Fm-3m RbF(100) on I41/amd ScVO4(101) by r²SCAN+rVV10 => interface separation energy 0.820 J m⁻², shortest film–substrate distance 2.05 Å, interface dipole potential -1.88 eV
Ag (111) [Fm3̄m]/Li₃Sb (111) [Fm3̄m] junction, coincidence cell 4 by r²SCAN+rVV10 (remark: this method failed a lab check: work of separation) => interface separation energy 0.979 J m⁻²
LiCl (100) [Fm3̄m]/KBr (100) [Fm3̄m] junction by r²SCAN+rVV10 => interface separation energy 0.198 J m⁻², shortest film–substrate distance 2.67 Å, interface dipole potential 0.186 eV
Zn₃Mo₂O₉ (101) [P2₁/m]/ZnP₂ (001) [P4₃2₁2] junction, coincidence cell 2 by r²SCAN+rVV10 => interface separation energy 0.490 J m⁻², shortest film–substrate distance 2.03 Å, interface dipole potential 0.293 eV